{"formula": "trigonal W₂TiMoTe₈", "sg": "P3m1, #156", "xc": "rVV10", "bulk modulus B0 [GPa]": 38}